LDA predicts that LaLuAl2O6 (P-3m1) has a direction-averaged hole mass m_h (harmonic mean) of 1.696 m_0. r²SCAN+SOC predicts that Mo1 Nb1 (Cmmm) has a calculated band gap of 0.00 eV.